{"compound": "SrTe(100) (Fm-3m) on top of BaHfN2(001) (P4/nmm)", "method": "r2SCAN+rVV10 with HSE06 band edges", "valence-band offset (SrTe minus BaHfN2) [eV]": -1.55, "conduction-band offset (SrTe minus BaHfN2) [eV]": -1.49}
{"compound": "BiMgZnInO6", "space_group": "R3", "method": "r2SCAN meta-GGA", "E_form [eV atom⁻¹]": -1.7}
{"compound": "Ir(111) (Fm-3m)/Ni(111) (Fm-3m) junction", "method": "r2SCAN+rVV10", "work of separation W_sep [J m⁻²]": 4.87, "shortest interatomic distance across the interface [angstrom]": 2.37, "work function difference (Ir minus Ni) [eV]": 0.552}
{"compound": "ZnSe(100) (F-43m) on top of NaN3(01-12) (R-3m)", "method": "r2SCAN+rVV10 with HSE06 band edges", "valence-band offset (ZnSe minus NaN3) [eV]": 1.35, "conduction-band offset (ZnSe minus NaN3) [eV]": -1.54}
{"compound": "Ta0.6Al0.4O1.8N0.2/GaN", "method": "dielectric-dependent PBE0", "remark": "a learned potential made the glass", "theoretical energy gap of the insulator [eV]": 5.46}
{"compound": "Fm-3m Pt(111) on Fm-3m Cs2ZrCl6(111)", "method": "r2SCAN+rVV10 with HSE06 band edges", "remark": "this method failed a lab check: a barrier's change between two metals on one substrate", "Schottky barrier to the conduction band [eV]": 1.98, "Schottky barrier to the valence band [eV]": 2.95}
{"compound": "YP(100) (Fm-3m)/CdO(100) (Fm-3m) junction", "method": "r2SCAN+rVV10", "shortest interatomic distance across the interface [angstrom]": 2.25, "potential step due to the interface dipole [eV]": -0.0424}
{"compound": "TiN(100) (Fm-3m)/TaC(100) (Fm-3m) junction", "method": "r2SCAN+rVV10", "work of separation W_sep [J m⁻²]": 1.12, "shortest interatomic distance across the interface [angstrom]": 2.25, "work function difference (TiN minus TaC) [eV]": -0.732}
{"compound": "CdS(10-10) (P63mc) on top of Ga2Te5(100) (I4/m)", "method": "r2SCAN+rVV10 with HSE06 band edges", "valence-band offset (CdS minus Ga2Te5) [eV]": -0.414, "conduction-band offset (CdS minus Ga2Te5) [eV]": 0.282}
{"compound": "CaF2(110) (Fm-3m) on top of SiGe(110) (F-43m)", "method": "r2SCAN+rVV10 with HSE06 band edges", "valence-band offset (CaF2 minus SiGe) [eV]": -6.88, "conduction-band offset (CaF2 minus SiGe) [eV]": 1.60}
{"compound": "LaAlO3(11-20) (R-3c)/CuGaS2(110) (I-42d) junction", "method": "r2SCAN+rVV10", "work of separation W_sep [J m⁻²]": 1.34, "shortest interatomic distance across the interface [angstrom]": 1.89, "potential step due to the interface dipole [eV]": -1.33}
{"compound": "P-3m1 MgCl2(0001) on Pa-3 SrN2O6(111)", "method": "r2SCAN+rVV10 with HSE06 band edges", "valence-band offset (MgCl2 minus SrN2O6) [eV]": 0.832, "conduction-band offset (MgCl2 minus SrN2O6) [eV]": 2.05}
{"compound": "NaBr(100) (Fm-3m)/Cu3NbSe4(100) (P-43m) junction", "method": "r2SCAN+rVV10", "shortest interatomic distance across the interface [angstrom]": 2.56}
{"compound": "1L-MoTe2/Td-WTe2 interface", "method": "r2SCAN+rVV10 with HSE06 band edges", "remark": "this method failed a lab check: a barrier's change between two contacts, against spectra", "Schottky barrier to the conduction band [eV]": 1.01, "Schottky barrier to the valence band [eV]": 0.367}
{"compound": "BaSe(100) (Fm-3m) on top of HfZrO4(001) (P21) [ferroelectric hafnia (100)]", "method": "r2SCAN+rVV10 with HSE06 band edges", "valence-band offset (BaSe minus HfZrO4) [eV]": 2.63, "conduction-band offset (BaSe minus HfZrO4) [eV]": -0.424}
{"compound": "film of Pd(111) on baddeleyite-structured ZrO2(001)", "method": "r2SCAN+rVV10", "interface spacing [angstrom]": 1.65}